Calculated properties

Q: What does HSE06 give for Ba2Mg3H10 (space group C2/m)?
A: The calculated band-gap energy is 4.03 eV.